Simulation summary

In-Ga-Zn oxide (amorphous, 3:1:2 metal atomic ratio), O atom (bonded to 3 Ga; 3.58 Å from the defect) at an O vacancy holding one H (charge -1; as H on metal; the missing O was bonded to 2 In and 2 Zn; nearest metals In at 1.3 Å, In at 1.7 Å, In at 2.8 Å, Zn at 3.8 Å and Ga at 3.8 Å); HSE06 on r2SCAN geometries (remark: such values missed their lab check; a learned potential made the glass; metals trap two of the electrons, and in HSE06 such forms are almost never as stable as charge +1); quadrupole coupling C_Q of ¹⁷O 6.07 MHz
In-Ga-Zn oxide (amorphous, 1:1:2 metal atomic ratio), O atom (bonded to 3 In at 2.07 to 2.13 Å), quenched structure 2, no defects; LAK on r2SCAN geometries (remark: such values missed their lab check; a learned potential made the glass); quadrupole coupling C_Q of ¹⁷O 2.39 MHz